Computed values

the Σ3 (111)[1-10] symmetric tilt CSL boundary in CsCl-type RuAl with Ru substituted by Ag (areal solute density 1/0.62 nm⁻²) was studied in RPBE (remark: not checked against measurements; the fracture surfaces are metastable), where its free-surface minus interface segregation energy per solute atom (Rice-Wang, negative = embrittling), with the most stable site on either fracture surface equals -2.24 eV.
The band of the C-H stretch of CH2 bonded to C and N (the lower in wavenumber of 2 such; one mode per cell) at the reacting site after the step Hf(NEtMe)4 → Hf(NEtMe)3* + NEtMe* on clean (100) face of germanium with p(2×2)-ordered buckled dimers (cell area 1.3 nm²) was studied in rev-vdW-DF2 (remark: the product may have lower forms), where its harmonic vibrational wavenumber ν̃ equals 2827 cm⁻¹.
Within r²SCAN+rVV10, a single Mn adatom at a B step (with a triangular microfacet) of Pd(111) (remark: the slab's magnetism may be an artefact) is found to have a relative energy of the lower-edge step site (terrace = 0) of -0.805 eV.
An O atom (bonded to 3 Ga; 2.76 Å from the defect) at an O vacancy holding one H (charge -1; as H on metal; the missing O was bonded to 1 In, 1 Ga and 1 Zn; nearest metals Ga at 1.7 Å, In at 2.0 Å, Zn at 2.2 Å, Ga at 3.2 Å and Ga at 3.7 Å) in amorphous 1:4:1 indium-gallium-zinc oxide was studied in LAK on r²SCAN geometries (remark: such values missed their lab check; a learned potential made the glass; metals trap two of the electrons, and in HSE06 such forms are almost never as stable as charge +1), where its ¹⁷O quadrupolar coupling constant C_Q equals 5.82 MHz.
an adsorbed Hf monomer on TiN(111) precovered with one monolayer of O in the positions of the next N atoms was studied in RPBE (remark: the same calculation in r2SCAN+rVV10 missed its lab check on barriers; an idealized termination), where its hopping diffusion barrier E_hop along the lowest-barrier direction equals 1.148 eV.
A recoiling W atom in WSe2 (2H polytype, bonded to 6 Se, 150-atom cell at 0 K, at r2SCAN+rVV10's lattice, kicked about 3° off the line of one of its bonds, away from that neighbour, 42° from pointing at a bonded neighbour, 47° from the c axis, on a line that passes 1.4 Å from the Se atom 3.9 Å ahead, one trajectory after a recoil of 24.8 eV) was studied in HSE06 on r²SCAN geometries (remark: not checked against measurements; run without spin, though a magnetic state lies lower), where its stored defect energy after relaxation equals 10.48 eV.
Within a collision-limit estimate on CCSD(T)//PBE0-D3(BJ), the gas-phase reaction PtI3 → PtI2 + I (remark: not checked against measurements; spin-orbit coupling is treated only roughly; a large T1 diagnostic; the program warned about an electronic state) is found to have a log₁₀ of the upper-bound high-pressure-limit rate coefficient in s⁻¹ at 200 °C of 0.2, a log₁₀ of the upper-bound high-pressure-limit rate coefficient in s⁻¹ at 300 °C of 2.8 and a log₁₀ of the upper-bound high-pressure-limit rate coefficient in s⁻¹ at 400 °C of 4.5.
Within HSE06 on r²SCAN geometries, an O atom (bonded to 3 In and 1 Zn; 3.96 Å from the defect) at interstitial H (charge -1; as H on metal; nearest metals In at 1.8 Å, Zn at 2.7 Å, In at 2.9 Å, In at 3.3 Å and Ga at 3.3 Å) in amorphous 10:1:1 indium-gallium-zinc oxide (remark: such values missed their lab check; a learned potential made the glass; the structure isn't a minimum in HSE06; usually not the lowest form at this charge; the sign means little, as η is near 1) is found to have a ¹⁷O quadrupolar coupling constant C_Q of 1.25 MHz.
An H atom (neighbours Ga at 1.70 Å (which has 4 O), In at 1.99 Å (5 O); nearest O at 2.50 and 2.50 Å) at an O vacancy holding one H (charge -1; as H on metal; the missing O was bonded to 3 In and 1 Ga; nearest metals Ga at 1.8 Å, In at 2.2 Å, In at 2.4 Å, In at 2.7 Å and Ga at 2.8 Å) in In-Ga-O in the amorphous phase (In:Ga at. ratio 1:2) was studied in HSE06 on r²SCAN geometries (remark: such values missed their lab check, which had only other elements; a learned potential made the glass; metals trap two of the electrons, and in HSE06 such forms are almost never as stable as charge +1; includes a lasting rearrangement of the glass), where its C_Q(²H) equals 0.071 MHz and its quadrupolar asymmetry equals 0.08.
C substituting for Ga near the Si3N4/GaN interfaces on both polar faces (3.7 Å from the Si3N4/Ga-face GaN(0001) interface (interface 1), on the GaN side) was studied in r2SCAN (remark: one site in one model; the same calculation in HSE06 missed its lab check), where its trap energy ET − EV for the +2/+1 transition, with respect to the GaN valence band equals 0.32 eV and its trap energy ET − EV for the +1/0 transition, with respect to the GaN valence band equals 2.08 eV.
Within r²SCAN with a full core hole, an O atom (neighbours In at 2.03 Å (which has 6 O), In at 2.05 Å (6 O), In at 2.10 Å (6 O)) in amorphous 3:1:1 indium-gallium-zinc oxide (defect-free, melt-quenched sample 8, broadened by 1 eV, energy scale aligned to the experimental peak of ZnO) (remark: not checked against measurements; a learned potential made the glass) is found to have an O K-edge absorption intensity at the top of peak 1 of 4 (as a cross section) of 0.94 Mb, a σ_peak (O K-edge, 2nd of 4 peaks) of 0.75 Mb, an oxygen K-edge X-ray absorption cross section at peak 3 of 4 of 0.70 Mb and an O K-edge absorption cross section at the 4th of 4 peaks of 0.64 Mb.
the aqueous cleavage of the Hf-O bond of Hf(OH)3-OAl(OH)2(H2O) (a cluster model of doped or mixed HfO2) by F⁻ (3 added explicit waters, c(etchant) = 1 mol/L, via initial addition of the new group to the metal) was studied in LC-ωPBE-D3(BJ)/SMD//B3LYP-D4 (remark: this method missed its lab check; the metal has fewer neighbors than in many solids, so may react far more easily than its film; the metal may hold too few waters; ωB97M-V's barriers on metals are below measured ones; forms with a further bridge, which can be much lower, were left out), where its activation free energy at 25 °C (largest rise from the reactants or any earlier minimum) equals 54.1 kJ/mol and its log10 of the Eyring rate constant per bond (s⁻¹) at 25 °C and 1 M etchant equals 3.3.
A neutral As atom on N's site in clean AlN(0001)-2×2 with Al adatoms (1.00 nm² cell) was studied in r²SCAN+rVV10 (remark: includes a rearrangement of the surface), where its mean length of the As atom's bonds to the host (in the second atomic layer) equals 2.40 Å and its mean length of the As atom's bonds to the host (in the fourth atomic layer) equals 2.34 Å.
MoF6* + Si(CH3)3* → MoF5* + SiF(CH3)3* on Mo(110) was studied in harmonic transition-state theory on RPBE//rev-vdW-DF2 (remark: only an estimate, as no saddle converged; further bonds break past the saddle), where its log10(k_rev/s⁻¹) at 300 °C, per site at unit coverages equals -4.3.
Within PBEsol on HSE06 geometries, the N(O)-N(O) associate in polar orthorhombic hafnium oxide [No. 29] (charge +3, spin 1/2, on the O site with 3 Hf at a mean 2.10 Å and the O site with 4 Hf at a mean 2.18 Å, about C1 symmetry, nucleus: O with 3 Hf at 1.96 to 2.12 Å, 3.06 Å from the atom with the most spin) (remark: the electron may be partly the host's own; the sign means little, as η is near 1) is found to have a CQ(¹⁷O) of -1.15 MHz.
HBr on Al/Sc-terminated Al3Sc(111) with 8.6 preadsorbed Br atoms/nm² (surface cell area 1.16 nm²) was studied in r²SCAN+rVV10//rev-vdW-DF2 (remark: the same calculation in rev-vdW-DF2 missed its lab check on clean surfaces), where its ΔE_ads (negative for stable adsorption) equals -0.22 eV.
C on Al's site next to Y on Al's site in alpha-Al2O3 [R-3c] (charge 0, spin 1/2, about C1 symmetry, nucleus: O with 4 Al at 1.84 to 1.97 Å, 2.54 Å from the atom with the most spin) was studied in HSE06, where its local p-channel spin population (PAW-sphere projection) equals 0.010 electrons.
Within r2SCAN, an O atom (bonded to 2 In and 2 Ga; 2.84 Å from the defect) at an O vacancy with one H 3.4 Å away (charge -1; as H on metal; the missing O was bonded to 3 In and 1 Ga; the metals nearest to the vacant site are In at 1.5 Å, In at 2.0 Å, Ga at 2.2 Å, In at 3.3 Å and Ga at 3.6 Å) in amorphous In-Ga oxide (In:Ga = 1:1) (remark: such values missed their lab check; a learned potential made the glass; metals trap two of the electrons, and in HSE06 such forms are almost never as stable as charge +1) is found to have a ¹⁷O quadrupolar coupling constant C_Q of -2.35 MHz and a quadrupolar asymmetry of 0.85.
V_O–F complex near the a-SiO2/a-InGaZnO4 interface, model 2 (d_int = 6.6 Å (in a-InGaZnO4, from interface #1)) was studied in HSE06 (remark: one site in one model; a nearby site is lower; a lower state of another sort isn't counted; a lower structure may be missing; not checked against measurements), where its binding energy of F relative to interstitial F at 7.0 Å into the amorphous InGaZnO4, positive for bound, EF at the a-InGaZnO4 VBM equals 2.86 eV.
Within r²SCAN+rVV10, a bilayer of GaSe-type In2SeTe (Se-In-In-Te from the bottom) sliding from AbbA BaaB to AbbA CbbC stacking (stacking sequence read from the bottom up, capital letters denote anions) (remark: not checked against measurements) is found to have a magnitude of the electrostatic potential step across a lone GaSe-type In2SeTe layer on this lattice of 0.290 V, a change in the electrostatic potential discontinuity, top-side minus bottom-side vacuum of -1.2 mV, a switchable 2D polarization (half the absolute change in out-of-plane dipole moment per unit area) of 0.005 pC/m, an interlayer binding energy (in AbbA CbbC stacking) of 14.62 meV/Å², an interlayer sliding barrier from the AbbA CbbC stacking of 20.51 meV per unit cell and a sliding barrier per area (out of AbbA CbbC stacking) of 1.372 meV/Å².
Within HISS, the N(O)-Mg(Zn) associate in monoclinic IGZO (InGaZnO4) [No. 10] (ordered-cation cell, O site, neighbours 2 Ga + 2 Zn, d_avg = 2.03 Å, M = 1 μB (q = +2), M = 0 μB (q = +1), metastable at q = +2) (remark: one charge is never the lowest (negative U); the pair isn't bound at some charges; such values missed their lab check) is found to have a lattice relaxation energy in charge state +2, starting from the relaxed structure of charge state +1 of 1.57 eV, a Huang–Rhys factor S for relaxation in charge state +2 from the geometry of charge state +1 of 41, an effective phonon energy ħΩ in charge state +2, along the +2/+1 configuration coordinate of 35 meV, a lattice relaxation energy in charge state +1, starting from the relaxed structure of charge state +2 of 1.68 eV, a Huang–Rhys factor S for relaxation in charge state +1 from the geometry of charge state +2 of 40 and an effective phonon energy ħΩ in charge state +1, along the +2/+1 configuration coordinate of 39 meV.
The recoil ejection of NH from the surface of GaN(10-10) terminated by one OH per surface Ga atom and one H per surface N atom (COM kick to NH along the outward normal, E_recoil = 8.318 eV, 3 N-Ga bonds to slab, group's N at depth 2.22 Å from topmost atom, A_cell = 0.99 nm², T = 0 K, one run) was studied in r²SCAN molecular dynamics, where its NH center-of-mass kinetic energy along the surface normal at 108.05 fs equals 0.30 eV, its NH center-of-mass kinetic energy along the surface normal at 131.03 fs equals 0.49 eV, its NH center-of-mass kinetic energy along the surface normal at 149.52 fs equals 0.54 eV, its NH center-of-mass kinetic energy along the surface normal at 168.84 fs equals 0.53 eV and its NH center-of-mass kinetic energy along the surface normal at 187.89 fs equals 0.52 eV.
A surface O atom (bonded to H and Ga, and to In of the adsorbate; level with the adsorbate-free surface's top heavy atom) beside the adsorbed product of the step O-H* + InMe3 → O-InMe2* + CH4 on GaAs(110), with one OH on each top Ga and one H on each top As (coverage 0.74 per nm²) was studied in r²SCAN+rVV10 (remark: the surface is metastable, as it has a lower form; the product may have lower forms), where its interatomic distance between bonded O and H atoms equals 0.96 Å, its interatomic distance between bonded O and Ga atoms equals 1.87 Å and its substrate–adsorbate bond distance d(O–In) equals 2.32 Å.
Within r²SCAN+rVV10, an individual Cu atom on the (0001) surface of Zn (remark: this method missed its lab check on barriers) is found to have a hopping diffusion barrier E_hop along the lowest-barrier direction of 0.024 eV.